DFT results

Task: estimate the r²SCAN result for Ca4Ag2Au5 (P2/m).
Answer: states at Fermi level with spin-orbit coupling 0.33 per eV per atom